First-principles data

## GaNiLa2 (space group R3m, no. 160)
DFT-PBEsol results
E_f: -0.41 eV/atom

## Cu2PdY3 (space group P4/mmm, no. 123)
HSE12 results
volume: 21.5 Å³/atom